Simulation summary

formula; space group; method; remark; net magnetic moment μ [μB/atom]; measured
cubic ScMg3; I-43m; BEEF-vdW; -; 0.0; -
tetragonal Ba2CuInO3Te; P4/nmm; HSE06 hybrid DFT; -; 0.0; -
orthorhombic Ba5Sr2Cu2Bi; Cmc21; r2SCAN+rVV10; the magnetic order is undecided; 0.1; -
KY3H2F8; F-43m; HSE06 hybrid DFT; -; 0.0; -
orthorhombic Er3Co2Ge3; Cmcm; r2SCAN meta-GGA; 4f moments left out; 0.0; -
orthorhombic TiNb3C4; Cmmm; r2SCAN meta-GGA; -; 0.0; -
hexagonal Li2ZnSi; P63/mmc; r2SCAN meta-GGA; -; 0.0; -
Al2CS; I-42d; r2SCAN meta-GGA; -; 0.0; -
orthorhombic Bi2SF4; Cmcm; r2SCAN+rVV10; -; 0.0; -
orthorhombic Na2ZnGeO4; Pna21; r2SCAN meta-GGA; -; 0.0; -
LuYO3; R-3; HSE06+D3; -; 0.0; -
monoclinic MgZn3TeS3; Cm; r2SCAN+rVV10; -; 0.0; -
RbNa2Tl4I7; I4/mmm; HSE06 hybrid DFT; -; 0.0; -
trigonal CaMgCdP2; P3m1; r2SCAN meta-GGA; -; 0.0; -
cubic HgIr2Se4; Fd-3m; r2SCAN meta-GGA; -; 0.0; -
hexagonal Zr4GaSb; P-6m2; r2SCAN meta-GGA; -; 0.0; -
In2SbTe; P4/mmm; r2SCAN+rVV10; -; 0.0; -
monoclinic Li8Cd4Sn4S15; Pm; r2SCAN meta-GGA; -; 0.0; -
monoclinic Ag16Cd7TcSi8Te8Se24; Cm; r2SCAN+rVV10; -; 0.0; -
tetragonal ScAlTeO6; P42nm; r2SCAN+rVV10; -; 0.0; -
TlNiAlBr6; P-1; r2SCAN meta-GGA; the magnetic order is undecided; 0.2; -
Ga14TcSiN16; Cm; r2SCAN meta-GGA; -; 0.0; -
Fe2O3; Pbcn; HSE06 hybrid DFT; -; 0.0; Fe2O3 (γ, spinel, Fd-3m): saturation moment per atom = 0.46 μB
tetragonal TaPd5Te2; I4/mmm; r2SCAN meta-GGA; -; 0.0; -
monoclinic Mn4Rh6CuAuIn4; P21; r2SCAN meta-GGA; -; 1.1; -
Ta8W11SnBi; P4mm; r2SCAN meta-GGA; -; 0.0; -
orthorhombic Mo2SeS3; Pnma; r2SCAN meta-GGA; -; 0.0; -
La3Cu3Bi4; I-43d; r2SCAN+rVV10; -; 0.0; -
tetragonal Zr2SiO6; I41/a; r2SCAN meta-GGA; -; 0.0; -
CrVO4-type iron(III) vanadate; -; HSE06 hybrid DFT; -; 0.0; -
WOsIr2; P2/m; DFT (PBEsol); -; 0.0; -
tetragonal BaPdZn; P4/nmm; DFT (PBEsol); -; 0.0; -